Computed values

VRu2Ga (P42/mmc) was studied in vdW-DF-cx (remark: doubtful: it includes the strain energy of another functional's geometry), where its relative energy vs. Fm-3m ordering equals 52.83 meV/atom.
Within HSE06 hybrid DFT, orthorhombic NbWRu2Co2 (Imm2) is found to have a volume per atom of 14 A^3/atom.
Within SevenNet-l3i5 (machine-learned potential), orthorhombic Ag2Al (Cmmm) (-0.5% axial strain in the [010] direction) is found to have a strain energy of 0.052 meV/atom and a σ (uniaxial, tension positive) of -0.198 GPa.
cubic MgScIr4 (F-43m) was studied in DFT (PBEsol), where its DOS near EF (about ±0.2 eV) equals 0.899 states/eV per atom, its Voigt–Reuss–Hill shear modulus equals 90.41 GPa, its E_Hill equals 239.3 GPa, its elastic stiffness coefficient c11 equals 308.6 GPa, its elastic stiffness coefficient c12 equals 184.7 GPa and its elastic stiffness coefficient c44 equals 116.5 GPa.
monoclinic VBr3 (C2/m) (alternating spin-up and spin-down (100) planes) was studied in DFT-LDA, where its DOS near EF (about ±0.4 eV) equals 0.960 states/eV per atom and its maximum spin magnetic moment on a single atom equals 1.786 Bohr magnetons.
orthorhombic PuCo2Si2 (Fmmm) (+2.25% axial strain in the [100] direction) was studied in DFT (PBEsol), where its unit-cell parameter a equals 5.508 Å, its b lattice parameter equals 5.395 Å, its unit-cell parameter c equals 9.658 Å, its density ρ equals 9.675 g/cm^3, its mean nearest-neighbour distance equals 2.402 Å and its shortest Si–X distance (X in the first shell) equals 2.261 Å.
rhombohedral In7PAs4Sb2 (R3m) was studied in DFT (PBEsol), where its ΔEf equals -0.1 eV/atom.
Within DD-r2SCANH+SOC, tetragonal Zr2Pt2GaBi (I-42d) ((110) in-plane biaxial strain of +2%, no out-of-plane cell relaxation) is found to have a computed direct band gap of 1.065 eV.